DFT results

r²SCAN predicts that ruthenium diffusing along a symmetric Σ3 (111)[1-10] tilt boundary in FCC rhodium (remark: this method missed its lab check) has a migration barrier of the pair of substitutional Ru and a vacancy on Rh sites (along [1-10]) of 1.94 eV and a migration barrier of the pair of substitutional Ru and a vacancy on Rh sites (along [11-2]) of 1.94 eV.